Simulation summary

Task: estimate the r2SCAN molecular dynamics result for the recoil ejection of HfF3 from the surface of rearranged form of fluorinated monoclinic HfO2(-111), with F, then modified (O replaced by 2 F: 0.8 per nm²) (kick along the outward normal to the group HfF3 as a whole, which has 3 Hf-F bonds to the surface and whose Hf lies 1.07 Å below the highest atom, 1.31 nm² cell at 0 K, one trajectory after a recoil of 9.752 eV) (remark: may be off, as the trajectory didn't conserve energy well).
Answer: rise in potential energy 20.04 fs into the simulation 1.16 eV, rise in potential energy 38.04 fs into the simulation 2.57 eV, rise in potential energy 62.04 fs into the simulation 3.89 eV, rise in potential energy 86.04 fs into the simulation 4.60 eV, rise in potential energy 110.04 fs into the simulation 5.10 eV and rise in potential energy 137.04 fs into the simulation 5.63 eV